{"compound": "underdense amorphous InGaZnO₄ of density 5.53 g/cm³", "system": "Zn atom (bonded to 4 O; 3.32 Å from the defect) at an O vacancy with one H 2.7 Å away (charge -1; as H on metal; the missing O was bonded to 1 Ga and 2 Zn; the metals nearest to the vacant site are Ga at 1.4 Å, Zn at 1.8 Å, Ga at 2.9 Å, Zn at 3.4 Å and Ga at 3.7 Å)", "method": "r2SCAN", "remark": "not checked against measurements; a learned potential made the glass; metals trap two of the electrons, and in HSE06 such forms are almost never as stable as charge +1; without the cell's charged background, about 0.2 eV higher per unit of positive charge; with the core hole its sign may differ", "initial-state Zn 1s core-level shift (CLS) from the mean Zn binding energy in the defect-free film [eV]": 0.10, "initial-state chemical shift of the Zn 1s XPS binding energy from the same atom's defect-free value [eV]": -0.03}
{"compound": "amorphous Ga-Zn mixed oxide with a molar Ga-to-Zn ratio of 1:1", "system": "Zn atom (bonded to 5 O; 3.00 Å from the defect) at interstitial H (charge -1; as H on metal; nearest metals Ga at 1.6 Å, Zn at 2.2 Å, Ga at 2.5 Å, Zn at 2.9 Å and Zn at 3.0 Å)", "method": "r2SCAN", "remark": "not checked against measurements; a learned potential made the glass; usually not the lowest form at this charge; without the cell's charged background, about 0.2 eV higher per unit of positive charge; with the core hole its sign may differ", "initial-state Zn 1s core-level shift (CLS) from the mean Zn binding energy in the defect-free film [eV]": -0.10, "initial-state chemical shift of the Zn 1s XPS binding energy from the same atom's defect-free value [eV]": 0.12}
{"compound": "amorphous In-Ga-Zn oxide (In:Ga:Zn = 2:1:2)", "system": "Zn atom (bonded to 5 O; to 4 O without the defect; 2.52 Å from the defect) at interstitial H (charge +1; as a hydroxyl; nearest metals Zn at 2.4 Å, Zn at 2.5 Å, Zn at 2.5 Å, In at 2.6 Å and In at 3.0 Å)", "method": "r2SCAN", "remark": "not checked against measurements; a learned potential made the glass; includes a lasting rearrangement of the glass; without the cell's charged background, about 0.2 eV higher per unit of positive charge; with the core hole its sign may differ", "initial-state Zn 1s core-level shift (CLS) from the mean Zn binding energy in the defect-free film [eV]": -0.03, "initial-state chemical shift of the Zn 1s XPS binding energy from the same atom's defect-free value [eV]": -0.29}
{"compound": "amorphous Ga-Zn oxide (Ga:Zn = 1:2)", "system": "Zn atom (bonded to 4 O; 3.54 Å from the defect) at an O vacancy (charge +2; the missing O was bonded to 1 Ga and 2 Zn; nearest metals Zn at 2.0 Å, Ga at 2.0 Å, Zn at 2.2 Å, Ga at 3.2 Å and Zn at 3.2 Å)", "method": "r2SCAN", "remark": "not checked against measurements; a learned potential made the glass; includes a lasting rearrangement of the glass; without the cell's charged background, about 0.2 eV higher per unit of positive charge; with the core hole its sign may differ", "initial-state Zn 1s core-level shift (CLS) from the mean Zn binding energy in the defect-free film [eV]": 0.12, "initial-state chemical shift of the Zn 1s XPS binding energy from the same atom's defect-free value [eV]": 0.14}
{"compound": "amorphous In-Zn mixed oxide with a molar In-to-Zn ratio of 1:1", "system": "Zn atom (bonded to 4 O; 3.82 Å from the defect) at an O vacancy holding one H (charge +1; as H on metal; the missing O was bonded to 1 In and 2 Zn; nearest metals Zn at 1.8 Å, Zn at 1.9 Å, In at 2.4 Å, In at 3.4 Å and Zn at 3.5 Å)", "method": "r2SCAN", "remark": "not checked against measurements; a learned potential made the glass; without the cell's charged background, about 0.2 eV higher per unit of positive charge; with the core hole its sign may differ", "initial-state Zn 1s core-level shift (CLS) from the mean Zn binding energy in the defect-free film [eV]": -0.26, "initial-state chemical shift of the Zn 1s XPS binding energy from the same atom's defect-free value [eV]": -0.03}
{"compound": "amorphous In-Zn mixed oxide with a molar In-to-Zn ratio of 1:3", "system": "Zn atom (bonded to 4 O; 2.78 Å from the defect) at an O vacancy (charge +2; the missing O was bonded to 1 In and 3 Zn; nearest metals Zn at 2.1 Å, Zn at 2.1 Å, In at 2.5 Å, Zn at 2.8 Å and In at 3.3 Å)", "method": "r2SCAN", "remark": "not checked against measurements; a learned potential made the glass; without the cell's charged background, about 0.2 eV higher per unit of positive charge; with the core hole its sign may differ", "initial-state Zn 1s core-level shift (CLS) from the mean Zn binding energy in the defect-free film [eV]": 0.59, "initial-state chemical shift of the Zn 1s XPS binding energy from the same atom's defect-free value [eV]": 0.48}
{"compound": "amorphous In-Ga-Zn-O (In:Ga:Zn = 1:3:6)", "system": "Zn atom (bonded to 3 O and 1 H; to 4 O without the defect; 1.93 Å from the defect) at an O vacancy holding two H (charge 0; as two H on metals; the missing O was bonded to 2 Ga and 1 Zn; nearest metals Ga at 1.8 Å, Ga at 1.9 Å, Zn at 2.5 Å, Ga at 2.6 Å and Zn at 3.2 Å)", "method": "r2SCAN", "remark": "not checked against measurements; a learned potential made the glass; with the core hole its sign may differ", "initial-state Zn 1s core-level shift (CLS) from the mean Zn binding energy in the defect-free film [eV]": 0.59, "initial-state chemical shift of the Zn 1s XPS binding energy from the same atom's defect-free value [eV]": 0.73}
{"compound": "amorphous Ga-Zn mixed oxide with a molar Ga-to-Zn ratio of 1:5", "system": "Zn atom (bonded to 4 O; 2.45 Å from the defect) at interstitial H (charge -1; as a hydroxyl; nearest metals Ga at 2.4 Å, Zn at 2.4 Å, Zn at 2.8 Å, Zn at 3.0 Å and Zn at 3.1 Å)", "method": "r2SCAN", "remark": "not checked against measurements; a learned potential made the glass; metals trap two of the electrons, and in HSE06 such forms are almost never as stable as charge +1; includes a lasting rearrangement of the glass; without the cell's charged background, about 0.2 eV higher per unit of positive charge; with the core hole its sign may differ", "initial-state Zn 1s core-level shift (CLS) from the mean Zn binding energy in the defect-free film [eV]": -0.02, "initial-state chemical shift of the Zn 1s XPS binding energy from the same atom's defect-free value [eV]": -0.16}
{"compound": "amorphous In-Zn mixed oxide with a molar In-to-Zn ratio of 1:5", "system": "Zn atom (neighbours O at 1.88, 2.03 and 2.20 Å; H at 1.56 Å; nearest metal Zn at 2.59 Å; 1.56 Å from the defect) at an O vacancy holding one H (charge -1; as H on metal; the missing O was bonded to 1 In and 3 Zn; nearest metals Zn at 1.6 Å, Zn at 1.9 Å, In at 2.1 Å, Zn at 2.5 Å and Zn at 3.1 Å)", "method": "r2SCAN", "remark": "not checked against measurements; a learned potential made the glass; it may ionize in a larger cell; metals trap two of the electrons, and in HSE06 such forms are almost never as stable as charge +1; without the cell's charged background, about 0.2 eV higher per unit of positive charge; with the core hole its sign may differ", "initial-state Zn 1s core-level shift (CLS) from the mean Zn binding energy in the defect-free film [eV]": 0.71, "initial-state chemical shift of the Zn 1s XPS binding energy from the same atom's defect-free value [eV]": 0.16}
{"compound": "amorphous Ga-Zn mixed oxide with a molar Ga-to-Zn ratio of 5:1", "system": "Zn atom (bonded to 4 O and 1 H; to 4 O without the defect; 1.72 Å from the defect) at an O vacancy with one H 2.4 Å away (charge -1; as H on metal; the missing O was bonded to 3 Ga; the metals nearest to the vacant site are Ga at 1.5 Å, Ga at 1.7 Å, Ga at 2.1 Å, Ga at 3.1 Å and Zn at 3.4 Å)", "method": "r2SCAN", "remark": "not checked against measurements; a learned potential made the glass; metals trap two of the electrons; without the cell's charged background, about 0.2 eV higher per unit of positive charge; with the core hole its sign may differ", "initial-state Zn 1s core-level shift (CLS) from the mean Zn binding energy in the defect-free film [eV]": 0.29, "initial-state chemical shift of the Zn 1s XPS binding energy from the same atom's defect-free value [eV]": -0.11}
{"compound": "amorphous In-Zn oxide (In:Zn = 2:1)", "system": "Zn atom (bonded to 4 O; to 5 O without the defect; 2.73 Å from the defect) at an O vacancy (charge +2; the missing O was bonded to 3 In and 1 Zn; nearest metals In at 2.3 Å, In at 2.3 Å, In at 2.6 Å, Zn at 2.7 Å and In at 3.3 Å)", "method": "r2SCAN", "remark": "not checked against measurements; a learned potential made the glass; includes a lasting rearrangement of the glass; without the cell's charged background, about 0.2 eV higher per unit of positive charge; with the core hole its sign may differ", "initial-state Zn 1s core-level shift (CLS) from the mean Zn binding energy in the defect-free film [eV]": -0.17, "initial-state chemical shift of the Zn 1s XPS binding energy from the same atom's defect-free value [eV]": 0.08}
{"compound": "amorphous In-Ga-Zn-O (In:Ga:Zn = 1:1:2)", "system": "Zn atom (with a share of the trapped electrons; neighbours O at 1.96, 2.03 and 2.06 Å; nearest metal Zn at 2.50 Å; 1.63 Å from the defect) at an O vacancy (charge 0; the missing O was bonded to 1 In and 2 Zn; nearest metals Zn at 1.6 Å, Zn at 1.6 Å, In at 2.1 Å, Zn at 2.8 Å and In at 3.0 Å)", "method": "r2SCAN", "remark": "not checked against measurements; a learned potential made the glass; with the core hole its sign may differ", "initial-state Zn 1s core-level shift (CLS) from the mean Zn binding energy in the defect-free film [eV]": 0.63, "initial-state chemical shift of the Zn 1s XPS binding energy from the same atom's defect-free value [eV]": 0.93}
{"compound": "amorphous Ga-Zn mixed oxide with a molar Ga-to-Zn ratio of 2:1", "system": "Zn atom (bonded to 4 O; 3.55 Å from the defect) at an O vacancy with one H 2.5 Å away (charge -1; as H on metal; the missing O was bonded to 2 Ga and 2 Zn; the metals nearest to the vacant site are Zn at 1.6 Å, Ga at 2.1 Å, Ga at 2.2 Å, Zn at 2.4 Å and Ga at 3.6 Å)", "method": "r2SCAN", "remark": "not checked against measurements; a learned potential made the glass; metals trap two of the electrons; without the cell's charged background, about 0.2 eV higher per unit of positive charge; with the core hole its sign may differ", "initial-state Zn 1s core-level shift (CLS) from the mean Zn binding energy in the defect-free film [eV]": -0.19, "initial-state chemical shift of the Zn 1s XPS binding energy from the same atom's defect-free value [eV]": 0.01}
{"compound": "amorphous In-Ga-Zn-O (In:Ga:Zn = 5:1:6)", "system": "Zn atom (bonded to 4 O; 3.31 Å from the defect) at interstitial H (charge -1; as H on metal; nearest metals Zn at 1.7 Å, In at 1.9 Å, Zn at 2.2 Å, Zn at 3.3 Å and Zn at 3.3 Å)", "method": "r2SCAN", "remark": "not checked against measurements; a learned potential made the glass; usually not the lowest form at this charge; without the cell's charged background, about 0.2 eV higher per unit of positive charge; with the core hole its sign may differ", "initial-state Zn 1s core-level shift (CLS) from the mean Zn binding energy in the defect-free film [eV]": 0.41, "initial-state chemical shift of the Zn 1s XPS binding energy from the same atom's defect-free value [eV]": -0.02}
{"compound": "amorphous In-Ga-Zn-O (In:Ga:Zn = 5:1:3)", "system": "Zn atom (bonded to 4 O; 3.46 Å from the defect) at interstitial H (charge -1; as a hydroxyl; nearest metals Zn at 2.6 Å, Zn at 2.6 Å, In at 2.6 Å, In at 2.6 Å and Ga at 2.7 Å)", "method": "r2SCAN", "remark": "not checked against measurements; a learned potential made the glass; metals trap two of the electrons, and in HSE06 such forms are almost never as stable as charge +1; includes a lasting rearrangement of the glass; without the cell's charged background, about 0.2 eV higher per unit of positive charge; with the core hole its sign may differ", "initial-state Zn 1s core-level shift (CLS) from the mean Zn binding energy in the defect-free film [eV]": -0.12, "initial-state chemical shift of the Zn 1s XPS binding energy from the same atom's defect-free value [eV]": -0.05}
{"compound": "amorphous In-Zn mixed oxide with a molar In-to-Zn ratio of 1:2", "system": "Zn atom (bonded to 4 O; 3.86 Å from the defect) at interstitial H (charge -1; as H on metal; nearest metals Zn at 1.6 Å, In at 1.8 Å, Zn at 2.3 Å, Zn at 3.3 Å and In at 3.4 Å)", "method": "r2SCAN", "remark": "not checked against measurements; a learned potential made the glass; usually not the lowest form at this charge; without the cell's charged background, about 0.2 eV higher per unit of positive charge; with the core hole its sign may differ", "initial-state Zn 1s core-level shift (CLS) from the mean Zn binding energy in the defect-free film [eV]": -0.09, "initial-state chemical shift of the Zn 1s XPS binding energy from the same atom's defect-free value [eV]": -0.19}
{"compound": "amorphous In-Ga-Zn-O (In:Ga:Zn = 2:1:3)", "system": "Zn atom (bonded to 4 O; to 5 O without the defect; 2.57 Å from the defect) at an O vacancy (charge +2; the missing O was bonded to 1 In and 3 Zn; nearest metals Zn at 1.9 Å, Zn at 2.1 Å, In at 2.5 Å, Zn at 2.6 Å and Zn at 3.1 Å)", "method": "r2SCAN", "remark": "not checked against measurements; a learned potential made the glass; without the cell's charged background, about 0.2 eV higher per unit of positive charge; with the core hole its sign may differ", "initial-state Zn 1s core-level shift (CLS) from the mean Zn binding energy in the defect-free film [eV]": -0.27, "initial-state chemical shift of the Zn 1s XPS binding energy from the same atom's defect-free value [eV]": 0.15}
{"compound": "amorphous In-Ga-Zn-O (In:Ga:Zn = 1:1:4)", "system": "Zn atom (neighbours O at 1.84, 1.85 and 1.96 Å; nearest metal Zn at 2.77 Å; 3.69 Å from the defect) at an O vacancy (charge +2; the missing O was bonded to 1 Ga and 3 Zn; nearest metals Ga at 1.8 Å, Zn at 2.0 Å, Zn at 2.3 Å, Zn at 2.5 Å and Ga at 2.9 Å)", "method": "r2SCAN", "remark": "not checked against measurements; a learned potential made the glass; without the cell's charged background, about 0.2 eV higher per unit of positive charge; with the core hole its sign may differ", "initial-state Zn 1s core-level shift (CLS) from the mean Zn binding energy in the defect-free film [eV]": 0.90, "initial-state chemical shift of the Zn 1s XPS binding energy from the same atom's defect-free value [eV]": 1.31}
{"compound": "amorphous In-Ga-Zn-O (In:Ga:Zn = 3:1:2)", "system": "Zn atom (neighbours O at 1.88, 1.92 and 1.94 Å; H at 1.85 Å; nearest metal Ga at 2.88 Å; 1.85 Å from the defect) at an O vacancy holding one H (charge +1; as H on metal; the missing O was bonded to 1 In and 2 Zn; nearest metals Zn at 1.9 Å, Zn at 2.0 Å, In at 2.1 Å, In at 3.3 Å and Ga at 3.4 Å)", "method": "r2SCAN", "remark": "not checked against measurements; a learned potential made the glass; without the cell's charged background, about 0.2 eV higher per unit of positive charge; with the core hole its sign may differ", "initial-state Zn 1s core-level shift (CLS) from the mean Zn binding energy in the defect-free film [eV]": 0.73, "initial-state chemical shift of the Zn 1s XPS binding energy from the same atom's defect-free value [eV]": 1.12}
{"compound": "amorphous In-Ga-Zn oxide (In:Ga:Zn = 3:1:1)", "system": "Zn atom (bonded to 4 O; 3.77 Å from the defect) at an O vacancy holding one H (charge +1; as H on metal; the missing O was bonded to 2 In and 1 Ga; nearest metals Ga at 1.8 Å, In at 2.1 Å, In at 2.6 Å, In at 3.2 Å and In at 3.7 Å)", "method": "r2SCAN", "remark": "not checked against measurements; a learned potential made the glass; without the cell's charged background, about 0.2 eV higher per unit of positive charge; with the core hole its sign may differ", "initial-state Zn 1s core-level shift (CLS) from the mean Zn binding energy in the defect-free film [eV]": 0.31, "initial-state chemical shift of the Zn 1s XPS binding energy from the same atom's defect-free value [eV]": -0.01}
{"compound": "amorphous In-Ga-Zn-O (In:Ga:Zn = 1:4:1)", "system": "Zn atom (neighbours O at 1.93, 2.06, 2.08 and 2.10 Å; H at 1.68 Å; nearest metal Ga at 2.96 Å; 1.68 Å from the defect) at an O vacancy holding one H (charge -1; as H on metal; the missing O was bonded to 2 Ga and 1 Zn; nearest metals Ga at 1.5 Å, Ga at 1.5 Å, Zn at 2.1 Å, Zn at 3.5 Å and Zn at 3.6 Å)", "method": "r2SCAN", "remark": "not checked against measurements; a learned potential made the glass; metals trap two of the electrons, and in HSE06 such forms are almost never as stable as charge +1; without the cell's charged background, about 0.2 eV higher per unit of positive charge; with the core hole its sign may differ", "initial-state Zn 1s core-level shift (CLS) from the mean Zn binding energy in the defect-free film [eV]": -0.30, "initial-state chemical shift of the Zn 1s XPS binding energy from the same atom's defect-free value [eV]": 0.24}
{"compound": "amorphous In-Ga-Zn-O (In:Ga:Zn = 4:1:1)", "system": "Zn atom (bonded to 4 O; 3.07 Å from the defect) at an O vacancy with one H 2.6 Å away (charge -1; as H on metal; the missing O was bonded to 3 In and 1 Zn; the metals nearest to the vacant site are Ga at 1.7 Å, In at 1.7 Å, In at 2.5 Å, In at 2.9 Å and Zn at 3.2 Å)", "method": "r2SCAN", "remark": "not checked against measurements; a learned potential made the glass; metals trap two of the electrons, and in HSE06 such forms are almost never as stable as charge +1; without the cell's charged background, about 0.2 eV higher per unit of positive charge; with the core hole its sign may differ", "initial-state Zn 1s core-level shift (CLS) from the mean Zn binding energy in the defect-free film [eV]": -0.10, "initial-state chemical shift of the Zn 1s XPS binding energy from the same atom's defect-free value [eV]": -0.04}